| crystal | symmetry | system | functional | result |
|---|---|---|---|---|
| CuGeAsS | R3m, #160 | - | HSE06 with spin-orbit coupling where it matters, over all directions | average electron effective mass 0.11 m_e |
| Zr2GeN | P63/mmc, #194 | - | r2SCAN with the coupling to phonons | γ (r2SCAN, with SOC correction if any) 5.93 mJ/(mol K²) |
| Ba6SnO2 | C2/m, #12 | - | Meep, on r2SCAN+rVV10 | extinction ratio of the wire grid at 193 nm 3.0 dB; transmission of the wire grid at 193 nm 20 % |
| AgAl4 | R-3m | - | G₀W₀@r2SCAN | excited-electron lifetime at 2 eV from one-shot GW 12.6 fs; λ_IMFP of electrons at an energy of 2 eV (G0W0) 16.1 nm; λ_IMFP of electrons at an energy of 5 eV (G0W0) 3.8 nm; G0W0 hole lifetime at 2 eV 11.1 fs; hot-hole inelastic mean free path λ_h at 2 eV from one-shot GW 11.3 nm |
| orthorhombic CrVO4 | - | - | HSE06 | formation energy from the elements -2.39 eV per atom |
| Fe5Al4 (110) surface | I4/mmm, #139 | - | r²SCAN | surface energy σ 1.66 J/m^2 |
| Sc2MoGe2 | P4/mbm | - | r²SCAN | D_calc 6.11 g/cc; energy relative to competing phases 62 meV per atom; energy of cohesion 4.95 eV per atom; N(E_F) 0.35 per eV per atom |
| NaAgGa2O4 | I-4 | (101) surface | r²SCAN | surface energy σ 1.12 J/m^2 |